DFT results

DFT (PBEsol) run on monoclinic W₂GeSi₃ (C2) finished: longitudinal speed of sound in a polycrystal = 5.926 km/s, transverse speed of sound in a polycrystal = 3.275 km/s, elastic Debye temperature = 453.7 K
DFT (PBEsol) run on monoclinic Al₃InSi₂S₂ (C2) finished: longitudinal speed of sound in a polycrystal = 5.998 km/s, transverse speed of sound in a polycrystal = 3.205 km/s, elastic Debye temperature = 376.4 K
DFT (PBEsol) run on Y6Pt3Al2Ga (C2) finished: longitudinal speed of sound in a polycrystal = 3.990 km/s, transverse speed of sound in a polycrystal = 1.924 km/s, elastic Debye temperature = 228.3 K
HSE06 hybrid DFT run on cubic AuGeSb (P2₁3) finished: longitudinal speed of sound in a polycrystal = 3.694 km/s, transverse speed of sound in a polycrystal = 1.864 km/s, elastic Debye temperature = 221.9 K
DFT (PBEsol) run on orthorhombic Ba₃SrAsBiO (Imm2) finished: longitudinal speed of sound in a polycrystal = 3.382 km/s, transverse speed of sound in a polycrystal = 1.903 km/s, elastic Debye temperature = 196.9 K
DFT (PBEsol) run on tetragonal Zr₄Te₃Se (I4mm) finished: longitudinal speed of sound in a polycrystal = 3.921 km/s, transverse speed of sound in a polycrystal = 2.230 km/s, elastic Debye temperature = 259.7 K
PET-OMat-S (machine-learned potential) run on cubic HfOsCoGa (F4̄3m) finished: longitudinal speed of sound in a polycrystal = 4.595 km/s, transverse speed of sound in a polycrystal = 2.347 km/s, elastic Debye temperature = 318.6 K
DFT (PBEsol) run on MgTlInCl4 (Cm) finished: longitudinal speed of sound in a polycrystal = 2.491 km/s, transverse speed of sound in a polycrystal = 1.451 km/s, elastic Debye temperature = 162.0 K